Task: estimate the TPSS result for the Li$_\text{Sn}$ defect in Sn$_2$Ir (space group Fm-3m) (1 in 16) (remark: doubtful: it includes the strain energy of another functional's geometry).
Answer: substitution energy E$_{sub}$ 0.27 eV

Q: What does OFR2 give for Pd substituting for Au (8-fold site) in CaAu5 (space group P6/mmm) (1 in 30) (remark: doubtful: it includes the strain energy of another functional's geometry)?
A: The substitution energy E$_{sub}$ is -0.46 eV.

Q: What does PET-OMAD-S (machine-learned potential) give for Te substituting for S (site 2 of 4) in HgZn2S3 (space group R3) (1 in 24)?
A: The substitution energy E$_{sub}$ is 0.78 eV.

Q: What does HSE06 give for Ti substituting for Si (4-fold site) in Pt2Si3 (space group P63/mmc) (1 in 18) (remark: doubtful: it includes the strain energy of another functional's geometry)?
A: The substitution energy E$_{sub}$ is -0.63 eV.

Task: estimate the HSE06 result for the S$_\text{P}$ defect in Pt$_5$TiP (space group P4/mmm) (1 in 4).
Answer: substitution energy E$_{sub}$ 2.29 eV

Task: estimate the PET-MAD-S 1.6 (machine-learned potential) result for vanadium replacing niobium in RuMoNbC (space group P-6m2) (1 in 8).
Answer: substitution energy E$_{sub}$ -0.13 eV

Task: estimate the PBEsol result for the Zn$_\text{Au}$ defect in AuKSe (space group Cmcm) (1 in 8).
Answer: substitution energy E$_{sub}$ 1.18 eV

Task: estimate the PET-OMat-S (machine-learned potential) result for the Ga$_\text{In}$ defect in In$_2$Sr$_6$NF (space group Fm-3m) (1 in 8).
Answer: substitution energy E$_{sub}$ 0.38 eV

Q: What does optPBE-vdW give for In substituting for Pd in TaPd (space group P4/nmm) (1 in 16)?
A: The substitution energy E$_{sub}$ is 1.48 eV.

Q: What does LDA give for the Sn$_\text{Ga}$ defect (next to 4 As) in Al$_3$Ga$_3$P$_4$As$_2$ (space group P-4m2) (1 in 12) (remark: doubtful: it includes the strain energy of another functional's geometry)?
A: The substitution energy E$_{sub}$ is 1.51 eV.

Task: estimate the PBEsol result for Cl substituting for F in BaCuSeF (space group P4/nmm) (1 in 8).
Answer: substitution energy E$_{sub}$ 2.92 eV

Task: estimate the r2SCAN+rVV10 result for Al substituting for Nb in rock-salt NbC (space group Fm-3m) (1 in 27) (remark: doubtful).
Answer: substitution energy E$_{sub}$ 1.66 eV

Task: estimate the PET-MAD-S 1.6 (machine-learned potential) result for the Ta$_\text{Nb}$ defect in tin niobate (SnNb$_2$O$_6$) (space group C2/c) (1 in 8).
Answer: substitution energy E$_{sub}$ -0.72 eV

Task: estimate the PBEsol result for the Ta$_\text{Os}$ defect in OsRb$_2$F$_2$Br$_4$ (space group C2/m) (1 in 4) (remark: doubtful).
Answer: substitution energy E$_{sub}$ -5.18 eV

Q: What does BEEF-vdW give for the Sn$_\text{As}$ defect in Pd$_2$AsTe (space group P2$_1$/c) (1 in 8) (remark: doubtful: it includes the strain energy of another functional's geometry)?
A: The substitution energy E$_{sub}$ is -0.43 eV.

Task: estimate the mBEEF result for the As$_\text{Te}$ defect (site 5 of 5) in Ge$_2$Sb$_4$Se$_3$Te$_5$ (space group Cm) (1 in 15) (remark: doubtful: it includes the strain energy of another functional's geometry).
Answer: substitution energy E$_{sub}$ 0.34 eV